DFT results

## gas-phase reaction Zr(OMe)4(SMe2) → Zr(OMe)4 + Me2S
ωB97M(2)//PBE0-D3(BJ) results
remark: not checked against measurements
bond dissociation enthalpy at 298 K: 39.6 kJ mol⁻¹

## polar orthorhombic ZrO2 (space group 29) with cation-site Ba at 3.12% and compensating O vacancies on 1.56% of the O sublattice, at zero stress, single quasirandom Zr31BaO63 supercell without domain walls, tensor axes: 1 long axis, 3 along P (P = 0 in fluorite)
r2SCAN+rVV10 results
remark: not checked against measurements
d33 piezoelectric coefficient: -2.6 pm/V
d31 piezoelectric coefficient: -2.3 pm/V
d32 piezoelectric coefficient: -4.2 pm/V
d15 piezoelectric coefficient: -3.2 pm/V
d24 piezoelectric coefficient: 7.6 pm/V
film piezoelectric modulus d33,f under substrate clamping, along c: -4.62 pm/V